{"formula": "cubic elpasolite Cs₂NaGdF₆", "xc": "DFT (r2SCAN)", "closest Gd–F contact distance [Å]": 2.22, "closest Na–F contact distance [Å]": 2.33, "closest Cs–F contact distance [Å]": 3.21}